DFT results

According to r²SCAN on r²SCAN+rVV10 geometries, γ-InSe (R3m) with P on 6.25% of the Se sites (1.1×10²¹ cm⁻³) (bulk layered crystal, periodic array of neutral dopants, site beside 3 In (in its layer's lower half, along z), at the undoped r2SCAN+rVV10 lattice, site symmetry 3m, no spin-orbit coupling) (remark: not checked against measurements; another form is close in energy, and other methods may prefer it) has a shift of the valence band maximum on doping, referenced to the host atomic cores of 0.217 eV, a spectral weight P_Km(k) of the valence band edge state of 93 %, a fraction of the valence band edge state on phosphorus of 9.5 %, an energy shift of the bottom of the conduction band on doping, with the cores of the host atoms lined up of 0.099 eV, a CBM spectral weight of 96 % and a CBM weight on P of 1.5 %.

According to r2SCAN meta-GGA, Ce-doped MgZnO2 (Pmc2₁) with 3.12% of the Mg sites replaced by Ce (6.6×10²⁰ cm⁻³) (ordered alloy, neutral dopants in a periodic supercell, undoped r2SCAN lattice parameters, without SOC) (remark: not checked against measurements) has a shift of the valence band maximum on doping, referenced to the host atomic cores of -0.020 eV, a spectral weight P_Km(k) of the valence band edge state of 95 %, a fraction of the valence band edge state on cerium of 0.1 %, a VB edge exchange splitting (minority spin minus majority spin) of 0.000 eV, an energy shift of the bottom of the conduction band on doping, with the cores of the host atoms lined up of -0.027 eV and a CBM spectral weight of 96 %.